DFT results

Q: What does HSE06 on r²SCAN geometries give for an O atom (bonded to 2 Ga and 1 Zn; 3.51 Å from the defect) at interstitial H (charge -1; as H on metal; nearest metals Ga at 1.6 Å, Ga at 3.3 Å, Ga at 3.4 Å, Ga at 3.5 Å and Ga at 3.5 Å) in amorphous gallium zinc oxide with an atomic Ga:Zn ratio of 2:1 (remark: such values missed their lab check; a learned potential made the glass; usually not the lowest form at this charge)?
A: The ¹⁷O QCC (C_Q) is 5.35 MHz.

Q: What does r²SCAN+rVV10//rev-vdW-DF2 give for CH<sub>3</sub>OH* → CH<sub>2</sub>OH* + H* on Si-terminated HfSi(210) (b < c < a) (remark: the same calculation in rev-vdW-DF2 missed its lab check)?
A: The activation barrier relative to the adsorbed reactant is 1.47 eV and the TS energy vs. gas-phase reactant is 0.19 eV.

Q: What does RPBE on rescaled r²SCAN geometries give for a free-standing 1.18 nm thick (100) film of Mo3Al (Pm-3n) (9 atomic layers, both faces Al/Mo-terminated) (remark: this method missed its lab check on elements' work functions)?
A: The work function is 4.48 eV.

Task: estimate the hybrid DFT (HSE06) result for an N vacancy near the interface of Si3N4 on Si(111) (5.4 Å into the amorphous Si3N4 from interface 1, at a site bonded to 3 Si) (remark: one site in one model; one charge is only metastable; this method missed its lab check).
Answer: energy of the +1/0 charge transition level above the valence-band maximum of silicon 1.33 eV, E<sub>C</sub> − E<sub>t</sub> (+1/0, Si) -0.20 eV, defect level (+1/0) above E<sub>V</sub> of a-Si<sub>3</sub>N<sub>4</sub> 2.79 eV and E<sub>c</sub> − E(+1/0), amorphous Si<sub>3</sub>N<sub>4</sub> 1.65 eV

Task: estimate the ωB97X-D3(BJ) result for the transition structure for RhHBrCl(CO)<sub>2</sub> formation from RhCl(CO)<sub>2</sub> and HBr by gas-phase oxidative addition (singlet-state reaction).
Answer: imag. freq. (abs. value) 616 cm-1 and sum of Hirshfeld charges on the atoms of the first reactant 0.07 e

Q: What does r²SCAN+rVV10 give for W(CO)<sub>6</sub> on the clean Ta-terminated (0001) surface of θ-TaN (adsorbed as the whole molecule, 1.12 per square nanometre) (remark: the surface is metastable, as it has a lower form)?
A: The shortest W(adsorbate)-Ta(surface) bond length is 2.79 Å, the shortest C(adsorbate)-Ta(surface) bond length is 2.02 Å, the shortest O(adsorbate)-Ta(surface) bond length is 2.14 Å, the largest W-C bond length change upon adsorption is 0.350 Å and the largest C-O bond length change upon adsorption is 0.331 Å.

Q: What does rev-vdW-DF2 give for an ordered monolayer of the phosphonic acid C10H6F17O3P (R-PO(OH)2 → RPO3H* + H*, R = 1H,1H,2H,2H-perfluorodecyl, H* on a surface anion) on bare rutile SnO2(110) (3.11 molecules per nm², 2 per cell) (remark: not checked against measurements; sensitive to the slab's thickness; a proton has passed between the heads, so the equation gives their average form)?
A: The energy change per molecule on reaction of the gas with the uncoated surface (negative if energy is released) is -3.78 eV and the monolayer formation energy per unit area from the uncoated surface and the gas (negative if favourable) is -11.8 eV/nm².

Q: What does DFT (r2SCAN) give for an O atom (bonded to 3 In and 1 Ga; 3.32 Å from the defect) at an O vacancy holding one H (charge -1; as H on metal; the missing O was bonded to 3 In and 1 Zn; nearest metals In at 1.7 Å, Zn at 1.7 Å, In at 2.1 Å, In at 2.5 Å and Ga at 3.6 Å) in non-crystalline InGaZnO<sub>4</sub> (remark: such values missed their lab check; a learned potential made the glass; it may ionize in a larger cell; metals trap two of the electrons, and in HSE06 such forms are almost never as stable as charge +1)?
A: The ¹⁷O QCC (C_Q) is 2.01 MHz and the EFG tensor asymmetry is 0.84.